According to DFT-r2SCAN, orthorhombic Ca2Ga (Pnma) has an absorption of a small sphere in water (400 to 700 nm) of 27 μm²/μm³ and an absorption of a small sphere in water (700 to 1350 nm) of 6.3 μm²/μm³.
At the DFT-r2SCAN level, Hf2Ti (Pnma) shows an absorption of a small sphere in water (400 to 700 nm) of 14 μm²/μm³ and an absorption of a small sphere in water (700 to 1350 nm) of 3.9 μm²/μm³.